formula & symmetry & functional & band gap pressure coefficient [meV/GPa] & calculated band gap volume deformation potential [eV] & calculated volume deformation potential of the minimum direct band gap [eV] & logarithmic derivative of the magnetic moment with respect to volume & hydrostatic bulk modulus [GPa] \\
\hline
CH$_{6}$MnN$_{10}$ & #14 & r2SCAN+rVV10 & -109 & 2.09 & 1.37 & 0.01 & 19.3 \\